| formula | symmetry | system | method | strain normal to the (11-20) plane [%] |
|---|---|---|---|---|
| SrNiO3 | P63mc | -1.5% biaxial strain in the (11-20) plane | hybrid DFT (HSE06) | 0.628 |
| RuAl3 | P63/mmc | +1% biaxial strain in the (11-20) plane | DFT (r2SCAN) | -0.623 |
| Ni₃CoSi₄ | R3 | +1% biaxial strain in the (11-20) plane | DFT (r2SCAN) | -0.948 |
| BaCd2P2 | P-3m1 | -3% biaxial strain in the (11-20) plane | DFT (r2SCAN) | 1.887 |
| SnGe₂SeTe₂ | P3̄m1 | +3% biaxial strain in the (11-20) plane | DFT (r2SCAN) | -1.670 |
| hexagonal zinc telluride | P6₃mc | -3% biaxial strain in the (11-20) plane | hybrid DFT (HSE06) | 2.604 |
| hexagonal-diamond germanium | - | +1.5% biaxial strain in the (11-20) plane | DFT (r2SCAN) | -0.531 |
| ordered Ga₀.₅Al₁.₅NP | P3m1 | -1.5% biaxial strain in the (11-20) plane | DFT (r2SCAN) | 1.163 |
| Cu6Hf2TaAs6 | P-31m | -3% biaxial strain in the (11-20) plane | DFT (r2SCAN) | 3.211 |
| corundum-type vanadium trioxide | R3̄c | +0.5% biaxial strain in the (11-20) plane | DFT (r2SCAN) | -0.764 |
| ordered Ga₁.₅Al₁.₅P₂N | P3m1 | -2.4% biaxial strain in the (11-20) plane | hybrid DFT (HSE06) | 1.729 |
| AlIn₅P₄As₂ | P3m1 | +1% biaxial strain in the (11-20) plane | hybrid DFT (HSE06) | -0.644 |